Calculated properties

With r²SCAN, we obtain for AgCu2Al in Pmm2, No. 25 a volume of 14 Å³/atom. Calculations on InPdAu6 in I4/mmm, No. 139 with PET-OMat-S (machine-learned potential) yield a shear modulus (Hill average) of 16.83 GPa, a Young's modulus (Hill average) of 48.33 GPa, an elastic constant C11 of 140.9 GPa, an elastic constant C12 of 125.0 GPa, an elastic constant C13 of 116.0 GPa and an elastic constant C33 of 136.9 GPa. With mBEEF, we obtain for Ru2CuAl3 in Cmmm, No. 65 a volume of 13 Å³/atom. Calculations on Be2C3 in Pnnm, No. 58 (uniaxially strained by +3.6% along [010]) with r²SCAN yield a lattice constant a of 4.713 Å, a lattice constant b of 5.674 Å, a lattice constant c of 3.129 Å, a density of 2.146 g/cm³, a mean distance to the nearest neighbour of 1.508 Å and a shortest distance from Be to its first shell of neighbours of 1.810 Å. With r²SCAN, we obtain for HgTlAlSeTe3 in P1, No. 1 a mean electron effective mass of 0.25 m_e. Calculations on Rb2CaZnF6 in Fm-3m, No. 225 with r²SCAN+D3(BJ) yield a volume of 15 Å³/atom. With HISS, we obtain for Hg2Pd3 in C2/m, No. 12 a calculated band gap of 0.0 eV. With rVV10, we obtain for Cr2IrAu5 in I4/mmm, No. 139 a net magnetic moment of 1.0 μB/atom.